HfO2: polar orthorhombic HfO2 with 1 C and 1 La added, and 1 Hf and 2 O removed, in charge state +1, structure 758e4f; r2SCAN; E − E_start: -0.75 eV
Si: the Si(001) surface with 3 Cl added and 2 Si removed, structure 8092a5; PBEsol; E − E_start: 0.13 eV
InSe: monolayer InSe with 1 F and 2 O added, structure 8cd22e; r2SCAN; E − E_start: -0.37 eV
MgO: MgO with 2 B and 1 H added, and 2 Mg removed, in charge state +1, structure ad5ebd; PBEsol; E − E_start: -0.16 eV
SiC: 4H-SiC with 4 C added and 1 Si removed, in charge state −2, structure 533ca0; PBEsol; E − E_start: -6.98 eV
SiO2: α-quartz with 1 O and 3 H added, and 1 Si removed, structure aca30b; PBEsol; E − E_start: -11.58 eV
Al2O3: α-Al2O3 with 3 H added, in charge state +1, structure eae4ed; PBEsol; E − E_start: -0.36 eV
ZrO2: monoclinic ZrO2 with 1 Nb added, and 1 O and 1 Zr removed, in charge state +1, structure 58686c; PBEsol; E − E_start: -0.13 eV
Ru: the Ru(0001) surface with 3 N and 2 H added, structure 7b60a3; r2SCAN; E − E_start: -0.28 eV
InP: the InP(110) surface with 2 O and 1 S added, structure 66dc1c; PBEsol; E − E_start: -0.52 eV
MoS2: monolayer MoS2 with 1 Ni and 3 O added, structure 9ac0f4; PBEsol; E − E_start: -0.33 eV